DFT results

* WTe2, sheet, two layers, turned 180°, Te over a hollow: HSE06 ionization potential (IP) 5.02 eV
* MoSe2, atomically thin sheet, bilayer, 180° twist, Se on top of Mo: r2SCAN ionization potential (IP) 5.25 eV
* CdF2, atomically thin sheet, double layer, interlayer rotation 180°, F–F eclipsed across the interface: LDA ionization potential (IP) 9.14 eV
* Ga2TeSe, sheet, two layers, parallel, Se over Te: PBE+D3 (remark: doubtful) ionization potential (IP) 4.62 eV
* Ge2SbBiSe5, atomically thin sheet, bilayer, 0° twist, Se atop Se: r2SCAN+rVV10 (remark: doubtful) ionization potential (IP) 5.30 eV
* MoTe2, atomically thin sheet, bilayer, 0° twist, Te atop Te: LDA ionization potential (IP) 5.07 eV
* ZrSeTe, atomically thin sheet, bilayer, 180° twist, Te on top of Zr: PBE+D3(BJ) (remark: doubtful: the smearing may have much effect on the result) ionization potential (IP) 5.32 eV
* Sb2SeTe2, atomically thin sheet: HSE06 (remark: doubtful) ionization potential (IP) 5.11 eV
* WSe2, sheet, two layers, turned 180°, Se over a hollow: LDA ionization potential (IP) 5.33 eV
* Ga2SeS, sheet, two layers, parallel, S over Se: PBE+D3(BJ) (remark: doubtful) ionization potential (IP) 5.52 eV
* SnS2, atomically thin sheet: HSE06 ionization potential (IP) 7.36 eV
* MoS2, atomically thin sheet, bilayer, 180° twist, S on top of Mo: rev-vdW-DF2 ionization potential (IP) 5.64 eV
* WS2, atomically thin sheet, 2L, θ = 180°, S-over-hollow registry: optB88-vdW ionization potential (IP) 5.57 eV
* Tl2O, atomically thin sheet, bilayer, one layer rotated by 180°, Tl over deeper-lying Tl: SCAN ionization potential (IP) 4.98 eV
* InS, atomically thin sheet, 2L, θ = 180°, S-over-hollow registry: r2SCAN ionization potential (IP) 6.34 eV
* BiSbSeTe2, atomically thin sheet, 2L, parallel, top-layer Te over bottom-layer Se: PBE+D3 (remark: doubtful) ionization potential (IP) 4.85 eV